{"compound": "HfZrO4", "space_group": "Cmmm", "system": "Rh on Zr's site", "method": "r2SCAN with HSE06 band edges", "remark": "less sure for a partly filled d or f shell; the host's gap may be too narrow", "(2+/1+) charge transition level above the VBM [eV]": 0.67, "(2+/1+) charge transition level below the CBM [eV]": 4.63, "(1+/0) charge transition level above the VBM [eV]": 1.24, "(1+/0) charge transition level below the CBM [eV]": 4.06, "(0/1-) charge transition level above the VBM [eV]": 1.90, "(0/1-) charge transition level below the CBM [eV]": 3.40}
{"compound": "monoclinic ZrO2", "space_group": "P2_1/c", "system": "C-for-O substitution, 3-fold Zr-coordinated O site, mean distance 2.09 Å, total magnetic moment 1 μB for q = +5 and 0 μB for q = +4, metastable configuration for q = +5", "method": "r2SCAN", "remark": "it has rearranged away from the named sites; one charge is never the lowest (negative U); this method missed its lab check", "(5+/4+) charge transition level above the VBM [eV]": 0.54, "(5+/4+) charge transition level below the CBM [eV]": 3.62}